Within vdW-DF3-opt2, orthorhombic yttrium orthoferrite (space group Pnma) is found to have a local spin moment on Fe of 3.48 μ_B.